V_N + 2H defect close to the interface of Si3N4 on the polar faces of GaN, at a depth of 6.0 Å in GaN, measured from interface 2 between its N face (000-1) and Si3N4 | r2SCAN (remark: one site in one model; not checked against measurements) | binding energy (positive if bound) relative to 2 free H atoms (charge +1 before and after) 4.33 eV | binding energy (positive if bound) relative to 2 free H atoms (charge 0 before and after) 4.02 eV | binding energy (positive if bound) relative to 2 free H atoms (charge -1 before and after) 4.22 eV | binding energy (positive if bound) relative to 2 free H atoms (Fermi level at the CBM of GaN) 4.33 eV
an O vacancy with added 2 H near the interface of monoclinic HfO2(001) on amorphous SiO2, 2.5 Å into the monoclinic HfO2 from interface 1 | HSE06 (remark: one site in one model; not checked against measurements) | binding energy (positive if bound) relative to 2 free H atoms (charge +2 before and after) 5.73 eV | binding energy (positive if bound) relative to 2 free H atoms (charge +1 before and after) 4.90 eV | binding energy (positive if bound) relative to 2 free H atoms (charge 0 before and after) 5.48 eV | binding energy (positive if bound) relative to 2 free H atoms (charge -1 before and after) 5.29 eV | binding energy (positive if bound) relative to 2 free H atoms (charge -2 before and after) 5.68 eV | binding energy (positive if bound) relative to 2 free H atoms (Fermi level at mid-gap of monoclinic HfO2) 5.73 eV
an O vacancy with added 2 H near the interface of SiO2 on the polar faces of GaN, 2.5 Å into the amorphous SiO2 from interface 1, the Ga face, (0001), of GaN against SiO2 | HISS (remark: one site in one model; the defect moves or rebonds away from this site; the passivant doesn't stay bonded at the defect; not checked against measurements) | binding energy (positive if bound) relative to 2 free H atoms (Fermi level at the VBM of GaN) 9.32 eV
a Si vacancy with added 2 H near the interface of SiO2 on Si(001) (model 2), 2.7 Å into the Si from interface 1 | HSE06 (remark: one site in one model; includes a wider rearrangement of the stack; not checked against measurements) | binding energy (positive if bound) relative to 2 free H atoms (charge 0 before and after) 6.03 eV | binding energy (positive if bound) relative to 2 free H atoms (Fermi level at the VBM of Si) 5.95 eV | binding energy (positive if bound) relative to 2 free H atoms (Fermi level at mid-gap of Si) 6.03 eV | binding energy (positive if bound) relative to 2 free H atoms (Fermi level at the CBM of Si) 5.54 eV
O-deficient site (V_O) with 2 H added, close to the a-HfO2/a-Al2O3 interface, 0.1 angstroms inside the Al2O3 (amorphous) from interface 1 | HSE06 (remark: one site in one model; the defect moves or rebonds away from this site; a lower structure may be missing; a nearby site is lower; a lower state of another sort isn't counted; not checked against measurements) | binding energy (positive if bound) relative to 2 free H atoms (charge +2 before and after) 3.27 eV
V_N + 2H defect close to the interface of Si3N4 on the polar faces of Al0.25Ga0.75N, in Al0.25Ga0.75N, 1.4 Å from the metal-polar Al0.25Ga0.75N(0001)/Si3N4 interface (no. 1) | HSE06 (remark: one site in one model; not checked against measurements) | binding energy (positive if bound) relative to 2 free H atoms (charge -1 before and after) 3.87 eV | binding energy (positive if bound) relative to 2 free H atoms (Fermi level at the CBM of Al0.25Ga0.75N) 3.87 eV